According to AM05, tetragonal TiNb$_2$Mn$_3$ [P4/mmm, No. 123] (+0.5% uniaxial strain along [100]) has a computed VBM–CBM gap of 0.0 eV. At the HSE03 level, orthorhombic Hf$_2$N$_2$S [Immm, No. 71] shows a computed VBM–CBM gap of 2.9 eV. At the r2SCAN level, Mg3ZnSi2O8 [Cm] (+1% uniaxial strain along [001]) shows a computed VBM–CBM gap of 4.4 eV. At the PBEsol level, half-Heusler VRuSb [F$\bar{4}$3m, No. 216] shows a computed VBM–CBM gap of 0.2 eV.